DFT results

| Crystal | Case | Functional | Remark | Built-in voltage Vbi (top minus bottom electron barrier, D = 0) [V] |
|---|---|---|---|---|
| ferroelectric o-phase (Pca21) Hf₀.₅Zr₀.₅O₂ (111) layer between two grounded Ru (0001) contacts | 6 cation planes thick, ordered alloy, hcp Ru strained to fit the film, abrupt single-domain model, polarization counted from cubic fluorite, with Sn in place of all the outermost cations at its top interface | RPBE on r²SCAN+rVV10 geometries | not checked against measurements; such voltages were far off in lab checks, mostly with the wrong sign | 0.34 |